cubic SrMnO$_{3}$(111) deposited on orthorhombic PtF$_{4}$(100), fit 2 / r2SCAN+rVV10 with HSE06 band edges / VBM of SrMnO$_{3}$ relative to PtF$_{4}$: 0.490 eV / CBM of SrMnO$_{3}$ relative to PtF$_{4}$: -0.862 eV
monoclinic NbAs$_{2}$(20$\bar{1}$)/tetragonal CdSiAs$_{2}$(110) interface / r2SCAN+rVV10 (remark: this method failed a lab check: work of separation) / interfacial work of separation: 1.18 J/m^2
Sc2Hf3N4 [P-3m1] / DFT-r2SCAN / ρ: 9.85 g/cm3 / ΔE vs. competing phases: 11 meV atom⁻¹ / cohesive energy: 7.06 eV/atom / electronic density of states at the Fermi level N(E$_{F}$): 0.34 per eV per atom
Al0.4375Ga0.5625P/Al0.3125Ga0.6875P on AlP(001) / HSE06 with spin–orbit coupling / CBM of Al$_{0.3125}$Ga$_{0.6875}$P relative to Al$_{0.4375}$Ga$_{0.5625}$P: 0.0637 eV / VBM of Al$_{0.4375}$Ga$_{0.5625}$P relative to Al$_{0.3125}$Ga$_{0.6875}$P: -0.0742 eV / calculated bandgap of Al$_{0.4375}$Ga$_{0.5625}$P: 2.21 eV / calculated bandgap of Al$_{0.3125}$Ga$_{0.6875}$P: 2.19 eV